First-principles data

compound  symmetry  theory  density of states within about 0.2 eV of the Fermi energy [states/eV per atom]  spin polarization near the Fermi level [%]  maximum local spin moment [Bohr magnetons]
TaReS2Se2  P3m1  vdW-DF-C09  0.735  4.43  0.133